Computed values

When Ti3Ni13 intermetallic (P-6m2, No. 187) is calculated with SOGGA, the density of states within about 0.4 eV of the Fermi energy is 1.084 states/eV per atom, the spin polarisation near the Fermi level is -21.77 % and the maximum site-projected spin moment is 0.609 μ_B.
When SSnTe (Aem2, No. 39) is calculated with HSE (remark: doubtful: a label or description may not fit the structure that was computed), the density of states within about 0.4 eV of the Fermi energy is 0.161 states/eV per atom.
When BiC2Cl4N3 (Cmcm, No. 63) is calculated with HLE17, the density of states within about 0.4 eV of the Fermi energy is 0.535 states/eV per atom.
When C2N3Ti8 (C2/m, No. 12) (+1.5% biaxial strain in the (001) plane, other dimensions held) is calculated with GGA-PBEsol, the density of states within about 0.4 eV of the Fermi energy is 0.520 states/eV per atom, the ΔE vs. the undeformed cell is 7.443 meV/atom and the mean biaxial stress (tension positive) is 6.702 GPa.
When Ge11SiSn2 (R3m, No. 160) is calculated with SOGGA (remark: doubtful), the density of states within about 0.4 eV of the Fermi energy is 0.151 states/eV per atom.
We ran HSE on Sr3Pd3Ga2Sn intermetallic (Amm2, No. 38) and found that its density of states within about 0.4 eV of the Fermi energy is 0.363 states/eV per atom.
When Ag3Cd2BiO6 (silver cadmium bismuth oxide) (C2/m, No. 12) is calculated with LDA, the density of states within about 0.4 eV of the Fermi energy is 0.254 states/eV per atom.
When HfZr2VTe8 (C2/m) is calculated with r2SCAN+rVV10, the density of states within about 0.4 eV of the Fermi energy is 0.368 states/eV per atom, the spin polarisation near the Fermi level is 40.15 % and the maximum site-projected spin moment is 1.826 μ_B.
We ran r2SCAN+D3(BJ) on Mo3SSe7Ta (Pm, No. 6) and found that its density of states within about 0.4 eV of the Fermi energy is 0.288 states/eV per atom.
We ran mBEEF on Ni3AuSn2 (P6/mmm) (P6/mmm order with 67% unlike pairs) and found that its density of states within about 0.4 eV of the Fermi energy is 0.669 states/eV per atom.
We ran MS2 on TiSn3S7Te (P3m1) and found that its density of states within about 0.4 eV of the Fermi energy is 0.220 states/eV per atom.
When Ba3Ge3Pb2SbSr3 (C2, No. 5) (+1% biaxial strain in the (010) plane) is calculated with GGA-PBEsol, the density of states within about 0.4 eV of the Fermi energy is 0.549 states/eV per atom, the ΔE vs. the undeformed cell is 1.546 meV/atom and the mean biaxial stress (tension positive) is 0.702 GPa.